When an O vacancy with added H and Cl near the interface of nitrided SiO2 on the polar faces of 4H-SiC (0.9 Å inside the nitrided a-SiO<sub>2</sub> layer from interface 1, the (0001) Si face of 4H-SiC) is calculated with r²SCAN (remark: one site in one model; not checked against measurements), the passivation reaction energy (negative if exothermic) exchanging atoms with H2 molecules and Cl2 molecules (Fermi level at mid-gap of 4H-SiC) is -2.68 eV and the passivation reaction energy (negative if exothermic) from HCl (Fermi level at mid-gap of 4H-SiC) is -1.71 eV.